Calculated properties

Crystal & Symmetry & Method & InSb–InAs mixing energy (F-43m endmembers as reference) [meV atom⁻¹] \\
\hline
ordered InSb0.25As0.75 & P-43m, cubic & optB88-vdW & 16.27 \\